DFT results

| crystal | symmetry | system | functional | remark | result |
|---|---|---|---|---|---|
| wurtzite BN | - | $\mathrm{In_{B}}$ defect, 1 out of 36 | r2SCAN | - | lattice parameter a 2.577 Å; cell length c 4.260 Å; average distance from the dopant site to its 4 nearest neighbors 1.924 Å; change in cell volume per atom 3.871 % |
| Zn$_2$Ga$_2$N$_2$SO | Pm, monoclinic | - | vdW-DF-cx | - | volume 13.7 Å³/atom |
| YZr2N3 | I4/mmm | (001) surface, 13.9 Å film | r2SCAN | - | mean density of states in a window of roughly ±0.2 eV centred on E$_F$ 0.255 states/eV per atom |
| Tl2TeCl2Br4 | C2/m | (110) surface, 11.9 Å film | WC | - | IP 6.56 eV |
| CrIr$_5$ | P$\bar{6}$2m, hexagonal | (10$\bar{1}$0) surface, 16.2 Å thick | PBEsol | - | avg. NN distance r$_{NN}$ 2.601 Å; geometric slab thickness excluding atomic radii 14.64 Å; minimum interatomic distance 2.545 Å |
| Cu$_2$InAlO$_4$ | C2/m, monoclinic | $\mathrm{V_{Cu}}^{0}$ defect (site 1 of 3), 32-atom supercell, referenced to the pure elements | PET-OMat-S (machine-learned potential) | - | formation energy 0.85 eV |
| Mn$_5$FeNi$_4$ | P4/m, tetragonal | $\mathrm{Fe_{Mn}}^{0}$ defect (8-fold site), 30-site supercell | r2SCAN | - | total magnetic moment per cell 73.41 μ_B; highest spin moment of any atom 3.789 μ_B |
| Cd2SSe | I212121 | neutral Se vacancy (site 1 of 2), 32-atom cell, from the pure elements | PET-MAD-S 1.6+D3(BJ) (machine-learned potential) | - | formation energy 3.11 eV |
| Au$_{13}$Cu$_3$ | Amm2, orthorhombic | $\mathrm{Pt_{Au}}$ defect (site 4 of 7), 1 out of 26 | MACE-MPA-0 (machine-learned potential) | - | energy of substitution 0.05 eV |
| Bi$_2$Sb$_4$S$_2$Te$_7$ | P3m1, trigonal | $\mathrm{Sb_{S}}^{0}$ defect (6-fold site), 45-atom supercell, referenced to the pure elements | HSE06+D3(BJ) | doubtful: it includes the strain energy of another functional's geometry | formation energy 1.82 eV |
| AgFeO$_2$ | - | (001) slab, slab thickness of about 10 Å, indexed in the ordered cell, Ag atoms nearest the surface replaced with Cu | optPBE-vdW | - | work function Φ 4.88 eV |
| NbVAl$_6$ | P4/mmm, tetragonal | $\mathrm{Ti_{V}}$ defect, 1 out of 4 | r2SCAN | - | mean density of states in a window of roughly ±0.4 eV centred on E$_F$ 0.235 states/eV per atom |
| VSiSb | P4/nmm, tetragonal | - | PBEsol+DMFT | - | largest long-lived d-shell local moment in the paramagnetic state 0.134 μ_B; largest instantaneous d-shell magnetic moment 1.836 μ_B |
| BaAl2Ge2 | I4/mmm | Sn substituting for Ge, 1 in 10 | optB88-vdW | - | mean density of states in a window of roughly ±0.4 eV centred on E$_F$ 0.247 states/eV per atom |
| MgIrP | Pnma, orthorhombic | - | HSE06 | doubtful: it includes the strain energy of another functional's geometry | E$_f$ -0.74 eV per atom |
| Rh$_5$Ni | P4/mmm, tetragonal | (110) surface, 7.5 Å thick | SevenNet-l3i5 (machine-learned potential) | - | surface energy γ 1.91 J m-2 |